We ran r²SCAN on the bismuth indium chloride BiInCl6 [R-3] and found that its bulk modulus B is 26 GPa.
When CaCo3SiGe3O12 [R-3] is calculated with GGA-PBEsol, the bulk modulus B is 224 GPa.
When BSeS [P-1] is calculated with r2SCAN+D3(BJ), the bulk modulus B is 15 GPa.
When the silver lithium aluminum telluride AgLiAl2Te4 [I-4] is calculated with PET-OMat-S (machine-learned potential), the bulk modulus B is 34 GPa.
When the indium gallium antimonide InGaSb2 [P-4m2] is calculated with PET-OMat-S (machine-learned potential), the bulk modulus B is 49 GPa.
We ran GGA-PBEsol on Ba2BiCl [R-3m] and found that its bulk modulus B is 21 GPa.
We ran MACE-MPA-0 (machine-learned potential) on MnPd4Au intermetallic [P-1] and found that its bulk modulus B is 144 GPa.
We ran MACE-MPA-0 (machine-learned potential) on the yttrium germanide YGe3 [I4/mmm] and found that its bulk modulus B is 58 GPa.
When MgTiHgGa intermetallic [Pmmm] is calculated with r²SCAN, the bulk modulus B is 92 GPa.
We ran r²SCAN on B1 ScP and found that its bulk modulus B is 102 GPa.
We ran PET-OMat-S (machine-learned potential) on MgRh4ZnGa2 [I-4m2] and found that its bulk modulus B is 161 GPa.
We ran PET-OMAD-S+D3(BJ) (machine-learned potential) on the cadmium mercury selenide Cd6HgSe7 [R3m] and found that its bulk modulus B is 56 GPa.
We ran PET-OMat-S (machine-learned potential) on Sc2Rh4ZnAl intermetallic [R-3m] and found that its bulk modulus B is 153 GPa.
We ran HSEsol on the cobalt lithium silicide Co2LiSi [Fm-3m] and found that its bulk modulus B is 212 GPa.
When AuAg [R-3m] is calculated with BEEF-vdW, the bulk modulus B is 96 GPa.
When InY2Pd3 intermetallic [P4/mmm] is calculated with PET-OMat-S (machine-learned potential), the bulk modulus B is 91 GPa.
We ran MACE-MPA-0 (machine-learned potential) on EuCa2Sn4 intermetallic [Immm] and found that its bulk modulus B is 36 GPa.
We ran PET-OMat-S (machine-learned potential) on Sc2Ti2CrAl3 intermetallic [I-4m2] and found that its bulk modulus B is 98 GPa.
When Heusler Co2FeIn is calculated with r²SCAN, the bulk modulus B is 162 GPa.
When BaBi2 intermetallic [C2/m] is calculated with GGA-PBEsol, the bulk modulus B is 32 GPa.
We ran HSE06+D3 on Sr2TeI2 [R-3m] and found that its bulk modulus B is 13 GPa.
When CoRh [P4/nmm] is calculated with MACE-MPA-0 (machine-learned potential), the bulk modulus B is 233 GPa.
We ran GGA-PBEsol on TiPt2Al5 intermetallic [I4/mmm] and found that its bulk modulus B is 136 GPa.
We ran MACE-MPA-0 (machine-learned potential) on Pd2CoIn [P4/mmm] and found that its bulk modulus B is 132 GPa.